Crystal	Space group	System	Method	Remark	Result	lab value
orthorhombic ordered In0.2Al0.8As	Imm2	-	HSE06 hybrid DFT	-	computed band gap 1.89 eV	-
tetragonal BiAlTeCl4(103)	I-4	-	r²SCAN+rVV10	-	γ_surf 0.20 J/m^2	-
hexagonal zinc sulfide	P6222	temperature: 600, doping: 20	r²SCAN with spin-orbit coupling	-	conductivity effective mass at an electron concentration of 10²⁰ cm⁻³ and 600 K 0.24 m0; peak thermoelectric power factor (PF) for electrons at 600 K with a constant relaxation time of 10 fs 4.8 μW/(cm K²); n-type PF_max (best axis, 600 K, τ = 10 fs) 33.3 μW/(cm K²); conductivity effective mass at a hole concentration of 10²⁰ cm⁻³ and 600 K 0.55 m0; p-type power factor maximised over carrier concentration at 600 K for a 10 fs scattering time 33.9 μW/(cm K²); doping-optimized p-type power factor along the most favorable axis at 600 K for a 10 fs scattering time 72.6 μW/(cm K²)	-
orthorhombic LaPtGeSi	Cmcm	-	r2SCAN meta-GGA	-	redness minus yellowness (a* − b*) -3.3	-
rhombohedral ordered Hg0.2Zn0.8S	R3m	-	strained cells' stresses (r²SCAN+rVV10)	-	longitudinal modulus CL as entered in AMSET 114 GPa	-
tetragonal Rb2ZnSnTe4	I-42m	-	strained cells' levels (r²SCAN, without spin-orbit coupling)	-	deformation potential constant for holes 0.9 eV	-
tetragonal Ta2Be	I4/mcm	-	r²SCAN, from the Fermi surface	-	average plasma frequency ωp 4.19 eV	-
orthorhombic Zr2Ni2Cu(013)	Immm	ISPIN = 1	r2SCAN meta-GGA	-	γ_surf 2.00 J/m^2	-
monoclinic CdAl4O7	C2/c	-	r2SCAN meta-GGA	-	BTE-calculated LTC along the a axis at 300 K using r2SCAN 7.53 W/(m K); κ_lat,b (300 K, BTE, r2SCAN) 7.28 W/(m K); lattice contribution to the c-axis thermal conductivity at 300 K from Boltzmann transport theory at the r2SCAN level 9.68 W/(m K); κ-weighted median phonon MFP (r2SCAN, BTE, 300 K) 49.2 nm; isotope-pure κph at T = 300 K, averaged over directions (BTE, r2SCAN) 8.38 W/(m K); relative weight of four-phonon processes in the scattering of heat-conducting phonons at 300 K (r2SCAN Boltzmann transport) 5.3 %	-
tetragonal Ti2VIn	P4/mmm	-	r2SCAN meta-GGA	-	cell volume per atom 17.4 Å³ per atom	-
triclinic Hg2ReO5	P-1	-	r²SCAN+rVV10	-	heat of formation -1.19 eV atom⁻¹	-
Ag2CdSiTe3S	Cm	-	HSE06 hybrid DFT	-	computed band gap 1.13 eV	-
rhombohedral Sc3S4	R3m	-	r2SCAN meta-GGA	-	principal plasma energy ratio ħω_p,mid/ħω_p,max 1; flat-surface solar absorptance 71 %; Q_LSP (−ε′/ε″) at 1550 nm 0.00; reflectivity at 1550 nm 56 %; absolute reflectance anisotropy between polarizations at 1550 nm 24 points	-
osbornite (titanium nitride)	-	-	r2SCAN meta-GGA	-	heat of formation -1.94 eV atom⁻¹	formation enthalpy -336 kJ/mol (NaCl type, 298 K)
CsTiVF6	Imma	-	HSE06, on the structure from r²SCAN+U, of the electrons alone, at long wavelengths	-	optical anisotropy Δn 0.032; refr. index 1.531	-
triclinic LiLaNdSbO6(01-1)	P-1	-	r2SCAN meta-GGA	perhaps lowered by a distortion	γ_surf 1.00 J/m^2	-
Ba2Co2AlF11	P32	-	r²SCAN+U, with HSE06's ε∞	-	ω_max(Γ) with LO–TO splitting 710 1/cm	-
rhombohedral Na2Sr2Ag15(10-11)	R-3m	-	DFT (PBEsol)	-	γ_surf 0.79 J/m^2	-
orthorhombic Er2NiIn2Sn4	Cmmm	gap: HSE06	r²SCAN+rVV10, with independent particles	-	film thickness required to reach an optical density of 3 at 193 nm 50 nm; film refractive index at 193 nm 1.01; imaginary part of the film's refractive index at 193 nm 2.26	-
orthorhombic manganese gallate	Imma	-	r2SCAN meta-GGA	-	ρ_calc 5.76 g/cc; energy relative to competing phases 64 meV per atom; crystal binding energy relative to isolated atoms 4.90 eV atom⁻¹	-
monoclinic LaY3S6	P21/m	-	Boltzmann equation in r²SCAN+rVV10	-	Wigner coherence term as a fraction of the total lattice thermal conductivity at 300 K (r2SCAN, Boltzmann transport) 5.90 %; lattice thermal conductivity anisotropy ratio κ_max/κ_min at 300 K (BTE, r2SCAN) 1.80; worst-direction phonon thermal conductivity kph at 300 K (Boltzmann transport, r2SCAN) 2.85 W/(m K); average frequency-normalised phonon linewidth at 300 K (Boltzmann transport, r2SCAN) 1.40 %; BTE-calculated mean phonon thermal conductivity κph at 300 K using the r²SCAN functional 3.89 W/(m K)	-
cubic Pt3Bi2Se2	I213	gap: HSE06	PBEsol, with independent particles	-	film thickness required to reach an optical density of 3 at 193 nm 54 nm; film refractive index at 193 nm 1.58; imaginary part of the film's refractive index at 193 nm 1.99	-
cubic Ti2NbZn	Fm-3m	-	r²SCAN+rVV10	-	modulus of rigidity 41 GPa; Young modulus 111 GPa	-
orthorhombic PbSc2Te4	Pnma	-	r²SCAN+rVV10	-	electron density-of-states effective mass 0.95 m0; density of states effective mass of holes mdh 0.54 m0; minimum interband spacing to the next-higher band over near-edge electron states 0.00 eV; minimum directional electron effective mass 0.59 m0; m*e along the heaviest axis 0.72 m0; energy of the lowest opposite-spin conduction state above the conduction band minimum 0.00 eV	-